DFT results

DFT-PBEsol run on Co4CuNi6Ru [I4/mmm, tetragonal] finished: energy of mixing ΔE_mix (reference states: Co2Ni3Cu and Co2Ni3Ru, both in space group P4/mmm) = 39.09 meV/atom